Co diffusion along the Σ17 (410)[001] symmetric tilt grain boundary in fcc Cu by r2SCAN (remark: this method missed its lab check; may depend on the cell's width) => activation energy for migration of the Co interstitial or interstitialcy along [1-40] 1.25 eV